First-principles data

Compound; Space group; System; Theory; Surface energy per unit area [J/m^2]; lab value
AlN; F-43m; (110) surface, 18.6 Å film; DFT-PBE; 2.22; -
hcp cobalt(10-10) surface; P6₃/mmc, no. 194; film thickness 8.6 Å; DFT-PBE; 2.28; Co (β (HCP), P63/mmc): mean surface energy 2.1 J/m²